Compound  Space group  Theory  Mean electron mass [electron masses]
AuC₆F₅  Cmcm, No. 63  optPBE-vdW  0.96